First-principles data

According to r2SCAN, VCrMoMn₃ (I4/mmm, tetragonal) (remark: doubtful: the cell and its end members may not have kept one structure) has an energy of mixing from VCr2Mn3 and VMo2Mn3 in the P4/mmm structure of 15.94 meV/atom.